First-principles data

Crystal; Symmetry; Functional; Volume [Å³ per atom]
BiSF; No. 186; PBEsol+SOC; 21